Compound; Space group; Case; Functional; Remark; Result
Ni-Cu-Ga compound Ni3Cu3Ga2; Pmmm; -; r2SCAN; -; "lattice parameter a 3.616 Å; cell parameter along the b axis 3.683 Å; c-axis lattice parameter 6.911 Å; volumetric mass density 9.133 g/cm^3; mean distance to the closest neighbouring atom 2.490 Å"
ZrICl; P1; P1 order; LDA; doubtful: it includes the strain energy of another functional's geometry; total energy with respect to the C2/m-ordered phase 20.32 meV atom⁻¹